First-principles data

r²SCAN predicts that apatite-type Ba5(AsO4)3Cl has a calculated band gap of 5.1 eV.